Calculations on CH₃C(C)C(CH₃)CO(a) → CH₂C(C)C(CH₃)CO(a) + H(a) on the Ru(101̄5) facet with RPBE//rev-vdW-DF2 (remark: not checked against measurements) yield a ΔE_rxn (species adsorbed separately) of -0.44 eV.
Calculations on the reaction MoH2Cp2* → MoH2(cyclo[CCHCHCHCH])(Cp)* + H* on Si-terminated Mo3Si(110) with rev-vdW-DF2 (remark: this method puts whole depositions too far uphill) yield a ΔE_rxn (species adsorbed separately) of -1.09 eV.
Calculations on CH₃CH₂OH(a) → CH₃CHOH(a) + H(a) on the Co(0001) facet with r2SCAN+rVV10//rev-vdW-DF2 (remark: not checked against measurements) yield a ΔE_rxn (species adsorbed separately) of 0.05 eV.
Calculations on the CH₃N(C)CHCH₂N(CH₂)CH₂* fragmentation step giving CH₃N(C)CHCH₂* + CH₂NCH₂* on a CoAl(110) slab with an Al/Co mixed termination with optB88-vdW//rev-vdW-DF2 (remark: not checked against measurements) yield a ΔE_rxn (species adsorbed separately) of -0.64 eV.
With r2SCAN+rVV10//rev-vdW-DF2, we obtain for the reaction Mo((CH3)3CNH)((CH3)3CN)(NH2)* → Mo((CH3)3CNH)((CH3)3CN)(NH)* + H* on Mo/N-terminated β-Mo2N(001) (remark: this method puts whole depositions too far uphill; the program warned about an electronic state) a ΔE_rxn (species adsorbed separately) of 0.03 eV.
With RPBE//rev-vdW-DF2, we obtain for the reaction MoCp2Cl2* + B* → MoCp2Cl* + BCl* on Mo(110) (remark: this method puts whole depositions too far uphill) a ΔE_rxn (species adsorbed separately) of -2.11 eV.
Calculations on the reaction Ni(tmeda)Cl2* + Si* → Ni(tmeda)Cl* + SiCl* on Ni/Si-terminated NiSi(111) (tmeda: tetramethylethylenediamine) with r2SCAN+rVV10//rev-vdW-DF2 (remark: this method puts whole depositions too far uphill) yield a ΔE_rxn (species adsorbed separately) of -1.56 eV.
With RPBE//rev-vdW-DF2, we obtain for splitting of chemisorbed CH₃C(CH₂)NCH into adsorbed CH₃C(CH)NCH and a hydrogen adatom on Si-terminated CoSi₂(111) (remark: not checked against measurements) a ΔE_rxn (species adsorbed separately) of 0.03 eV.